According to r2SCAN+rVV10, TlMgSbCl6 (P312, No. 149) has a ΔH_f of -1.5 eV per atom. According to DFT-r2SCAN, scheelite-type rubidium periodate has a nearest-neighbour bond length d(I–O) of 1.78 Å and a nearest-neighbour bond length d(Rb–O) of 2.91 Å. At the DFT-r2SCAN level, Y2Pd4Ga3 (Cmce, No. 64) shows an Y 4d PDOS at E_F (states/eV/Y atom) of 0.75, a Pd 4d PDOS at E_F (states/eV/Pd atom) of 0.24, a Ga 4s PDOS at E_F (states/eV/Ga atom) of 0.055 and a Ga 4p PDOS at E_F (states/eV/Ga atom) of 0.44. At the DFT-r2SCAN level, Ni7In2GaAs2 (C2/m, No. 12) shows a V_zz(In) of 19.9 ×10²¹ V/m², an In quadrupolar asymmetry parameter η_Q of 0.34, a magnitude of the In quadrupole coupling constant of 372 MHz, an In NQR frequency ν_NQR (highest line) of 61.4 MHz, a V_zz(Ga) of -1.10 ×10²¹ V/m² and a Ga quadrupolar asymmetry parameter η_Q of 0.01.